Computed values

r²SCAN+rVV10 gives the reaction H* + H* → H2(g) (recombinative desorption; both atoms leave one Si atom) with both atoms from the first of two neighbouring top atoms that aren't dimerised (SiH-H and SiH-H) on H-terminated Si(001)-(2×1) under −3.0% in-plane strain (slab model with a 2.22 nm² lateral cell) a zero-point correction to the activation barrier of -0.11 eV and a ΔE_ZPE of the reaction, with the products at infinite separation of -0.16 eV.